[PET-MAD (a learned potential, unrelaxed)] in-film In-on-Si substitution with 8 Ti and 2 Si neighbours at the a-Ti₀.₅₀Si₀.₅₀-on-Si contact (site 22, wide sample 4): segregation energy relative to the bulk = 0.27 eV
[r2SCAN (VASP, relaxed)] substitutional gallium impurity at the a-Ti₀.₃₃(Si,Ge)0.67-on-Si₀.₅Ge₀.₅ contact (sample 3, atomic plane 1, Si site 1, first shell of 1 Ge and 3 Si): segregation energy relative to the bulk = -0.26 eV, electron Schottky barrier shift ΔφBn = 0.354 eV, volume increase due to the dopant = 0.920 Å3